## W(110) (clean surface), ordered monolayer of the carboxylic acid C19H38O2 (R-COOH → RCOO* + ½ H2, R = octadecyl), surface density 4.04 molecules per nm², 2 in each cell
BEEF-vdW on rev-vdW-DF2 geometries results
remark: this kind of calculation missed its lab check; such changes were mostly too negative
change in work function on coating: -1.92 eV

## Cu(111) (clean surface), ordered monolayer of the phosphonic acid C10H6F17O3P (R-PO(OH)2 → RPO3* + H2, R = 1H,1H,2H,2H-perfluorodecyl), surface density 3.04 molecules per nm², 1 in each cell
r2SCAN+rVV10 on rev-vdW-DF2 geometries results
remark: this kind of calculation missed its lab check; such changes were mostly too negative
change in work function on coating: 1.23 eV

## bare monoclinic WO3(001), ordered monolayer of the amine C18H39N (R-NH2 → RNH2*, R = octadecyl), 1.84 molecules per nm², 1 per cell
r2SCAN+rVV10 on rev-vdW-DF2 geometries results
remark: this kind of calculation missed its lab check; such changes were mostly too negative
change in work function on coating (the step in the vacuum level, with no band bending): -1.29 eV

## (101) face of α-cristobalite (SiO2) bearing 4.9 single silanol groups per square nanometre, ordered monolayer of the aminosilane C6H17NSi (O-H* + R-SiMe2(NMe2) → O-SiMe2R* + HNMe2, R = ethyl), surface density 2.45 molecules per nm², 2 in each cell
r2SCAN+rVV10 on rev-vdW-DF2 geometries results
remark: this kind of calculation missed its lab check; such changes were mostly too negative
change in work function on coating (the step in the vacuum level, with no band bending): -0.81 eV